Simulation summary

r²SCAN predicts that H_i in a-In-Ga-Zn-O (In:Ga:Zn = 2:1:3) (net charge +1, hydroxide with Ga–O = 2.04 Å, Zn–O = 2.17 Å, In–O = 2.36 Å, shortest noncovalent H···O distance 2.11 Å) (remark: a learned potential made the glass; this method's wavenumbers just missed their lab check) has a harmonic O-H stretch wavenumber of 3599 cm-1, a O-H bond length of 0.972 Å and a Bader charge of H of 0.58 e. r²SCAN gives H interstitial in low-density amorphous InGaZnO4 (4.75 g/cm³) (net charge -1, hydroxide with Ga–O = 2.07 Å, Zn–O = 2.15 Å, In–O = 2.46 Å, shortest noncovalent H···O distance 2.47 Å) (remark: a learned potential made the glass; this method's wavenumbers just missed their lab check) a harmonic O-H stretch wavenumber of 3693 cm-1, a O-H bond length of 0.970 Å and a Bader charge of H of 0.57 e. r²SCAN gives H_i in a-In-Ga-Zn-O (In:Ga:Zn = 4:1:1) (charge +1, H bonded to an O whose In neighbours lie at 2.12, 2.20, 2.38 Å, next O at 1.95 Å from the H) (remark: a learned potential made the glass; this method's wavenumbers just missed their lab check) a harmonic O-H stretch wavenumber of 3368 cm-1, a O-H bond length of 0.984 Å and a Bader charge of H of 0.62 e. r²SCAN predicts that interstitial H in amorphous In2O3 (charge -1, as a hydroxyl whose O is bonded to In at 2.15 Å, In at 2.17 Å, with the next O 2.0 Å from H) (remark: a learned potential made the glass; this method's wavenumbers just missed their lab check) has a harmonic O-H stretch wavenumber of 3580 cm-1, a O-H bond length of 0.974 Å and a Bader charge of H of 0.60 e.